Computed values

PbS2, thin (010)-oriented layer, ≈10 Å thick, Pb → Mn substitution at the outermost Pb sites by DFT (PBEsol) => shortest interatomic distance between a substituted site and the remainder of the film 2.382 Å
CsErS2 in R-3m, No. 166 by PBEsol+SOC => maximum site-projected spin moment 2.603 Bohr magnetons, maximum absolute local orbital moment 3.982 Bohr magnetons
Ba3Fe2BiO9 in P-3m1, No. 164, V_Ba[0] (site 1 of 2), relative to the pure elements, supercell of 30 atoms by r²SCAN+rVV10 (remark: doubtful: it includes the strain energy of another functional's geometry) => formation energy 9.80 eV
TiS3 in P21/m, No. 11, Al_S (site 2 of 3), 1 of 24 replaced by r²SCAN+rVV10 (remark: doubtful) => net spin magnetic moment per cell 0.999 Bohr magnetons, maximum site-projected spin moment 0.267 Bohr magnetons